Computed values

We ran HISS on Sr<sub>2</sub>Au<sub>3</sub>Ge (space group R-3m) ((0001)-plane biaxial strain: +1.5%, cell clamped out of plane) and found that its density of states within about 0.2 eV of the Fermi level is 0.415 states/eV per atom, its energy relative to the unstrained cell is 4.648 meV/atom and its mean in-plane stress, positive in tension is 2.083 GPa.
When InGe<sub>2</sub>Sb (space group I-42d) is calculated with optB88-vdW, the density of states within about 0.2 eV of the Fermi level is 0.060 states/eV per atom.
When AuAgIn<sub>4</sub> (space group P4/mmm) is calculated with WC, the density of states within about 0.2 eV of the Fermi level is 0.353 states/eV per atom.
When Ta<sub>2</sub>WTi<sub>2</sub>C<sub>5</sub> (space group P3m1) (at the lattice parameters of Ta<sub>2</sub>WMo<sub>2</sub>C<sub>5</sub>) is calculated with DFT-HSE06, the density of states within about 0.2 eV of the Fermi level is 0.321 states/eV per atom.
When IrPtGe (space group F-43m) is calculated with DFT-HSE06, the density of states within about 0.2 eV of the Fermi level is 0.257 states/eV per atom, the mean Fermi velocity is 11.86 10⁵ m/s, the shear modulus (Hill average) is 84.81 GPa, the Young's modulus (Hill average) is 227.2 GPa, the elastic constant C11 is 402.3 GPa and the elastic constant C12 is 152.6 GPa.
We ran DFT-r2SCAN on MnPd<sub>5</sub> (space group P-62m) (remark: not the ground state) and found that its density of states within about 0.2 eV of the Fermi level is 0.927 states/eV per atom, its spin polarisation near the Fermi level is -28.91 % and its largest spin moment on one atom is 4.313 μB.
We ran DFT-PBEsol on V2NSb (space group P63/mmc) (on the lattice of V2NAs) and found that its density of states within about 0.2 eV of the Fermi level is 0.960 states/eV per atom.
We ran DFT-PBEsol on TiV<sub>3</sub>C<sub>2</sub>N<sub>2</sub> (space group I4/mmm) and found that its density of states within about 0.2 eV of the Fermi level is 0.585 states/eV per atom, its shear modulus (Hill average) is 212.0 GPa, its Young's modulus (Hill average) is 522.2 GPa, its elastic constant C11 is 696.5 GPa, its elastic constant C12 is 146.0 GPa and its elastic constant C13 is 145.8 GPa.
When HgHfPd (space group P4/nmm) (at the lattice parameters of MgHfPd) is calculated with r2SCAN+SOC, the density of states within about 0.2 eV of the Fermi level is 0.470 states/eV per atom.
When Pt<sub>4</sub>Si (space group I4/m) is calculated with DFT-PBEsol, the density of states within about 0.2 eV of the Fermi level is 0.828 states/eV per atom, the elastic constant C11 is 318.3 GPa, the elastic constant C12 is 258.4 GPa, the elastic constant C13 is 165.0 GPa, the elastic constant C33 is 262.6 GPa and the elastic constant C44 is 11.62 GPa.
When CuPtNiAl<sub>3</sub> (space group P4mm) is calculated with M06-SX, the density of states within about 0.2 eV of the Fermi level is 0.208 states/eV per atom.
When Pt<sub>6</sub>In<sub>2</sub>N (space group Fm-3m) is calculated with DFT-PBEsol, the density of states within about 0.2 eV of the Fermi level is 0.658 states/eV per atom.
We ran LAK on ordered Sn<sub>0.375</sub>Si<sub>0.625</sub> (space group R3m) (at the lattice parameters of Ge<sub>3</sub>Si<sub>5</sub>) and found that its density of states within about 0.2 eV of the Fermi level is 0.188 states/eV per atom.
We ran DFT-r2SCAN on RuIr3 (space group I4/mmm) and found that its density of states within about 0.2 eV of the Fermi level is 0.875 states/eV per atom, its mean Fermi velocity is 6.618 10⁵ m/s, its Drude plasma energy (mean over directions) is 10.10 eV, its Drude plasma energy (in the basal plane) is 10.20 eV, its Drude plasma energy (along c) is 9.904 eV and its resistivity times mean free path, ρλ (mean over directions) is 4.000 10⁻¹⁶ Ω m².
When NaIrF<sub>6</sub> (space group R-3) is calculated with LDA+U, the density of states within about 0.2 eV of the Fermi level is 0.913 states/eV per atom, the spin polarisation near the Fermi level is -99.95 % and the largest spin moment on one atom is 1.228 μB.
We ran DFT-HSE06 on CsVAs<sub>2</sub> (space group Fd-3m) and found that its density of states within about 0.2 eV of the Fermi level is 0.423 states/eV per atom.
When MoNbCu<sub>3</sub>Al<sub>3</sub> (space group P4mm) is calculated with r2SCAN+rVV10+SOC, the density of states within about 0.2 eV of the Fermi level is 0.620 states/eV per atom.
We ran DFT-HSE06 on ordered Hf<sub>0.5</sub>Zr<sub>1.5</sub>P (space group I4mm) (at the lattice parameters of HfTi<sub>3</sub>P<sub>2</sub>) and found that its density of states within about 0.2 eV of the Fermi level is 0.373 states/eV per atom.
When ordered Ge<sub>0.75</sub>Si<sub>0.25</sub>C (space group Pm) is calculated with GFN1-xTB (tight binding) (remark: doubtful: it relaxed to a cell whose proportions differ from the given one's by over 8%), the density of states within about 0.2 eV of the Fermi level is 0.227 states/eV per atom.
When ZrAg<sub>2</sub>In (space group P4mm) is calculated with DFT-r2SCAN, the density of states within about 0.2 eV of the Fermi level is 0.559 states/eV per atom, the mean Fermi velocity is 4.838 10⁵ m/s, the Drude plasma energy (mean over directions) is 4.900 eV, the Drude plasma energy (in the basal plane) is 4.834 eV, the Drude plasma energy (along c) is 5.029 eV and the resistivity times mean free path, ρλ (mean over directions) is 12.51 10⁻¹⁶ Ω m².
When iron monosilicide (space group Pm-3m) (at p = 6 GPa) is calculated with MS2, the density of states within about 0.2 eV of the Fermi level is 0.067 states/eV per atom.
When Ga<sub>2</sub>BiAs (space group R3m) is calculated with rSCAN, the density of states within about 0.2 eV of the Fermi level is 0.075 states/eV per atom.
When Ti<sub>5</sub>Mo<sub>3</sub> (space group P4/mmm) is calculated with DFT-r2SCAN, the density of states within about 0.2 eV of the Fermi level is 1.492 states/eV per atom.
We ran HSEsol on MgCdPt2In2 (space group P-4m2) and found that its density of states within about 0.2 eV of the Fermi level is 0.396 states/eV per atom.